First-principles data

| Formula | System | Functional | Remark | ¹⁷O quadrupole coupling C_Q (eQV_zz/h) [MHz] | Quadrupolar asymmetry |
|---|---|---|---|---|---|
| amorphous InGaZnO4 | O atom (neighbours Ga at 1.85 Å (which has 4 O), Ga at 1.89 Å (4 O), Zn at 1.93 Å (4 O); 3.27 Å from the defect) at an O vacancy (charge +2; the missing O was bonded to 2 In and 1 Zn; nearest metals In at 2.2 Å, Ga at 2.4 Å, Zn at 2.7 Å, Ga at 3.0 Å and In at 3.0 Å) | HSE06 on r2SCAN geometries | such values missed their lab check; a learned potential made the glass | 5.62 | 0.72 |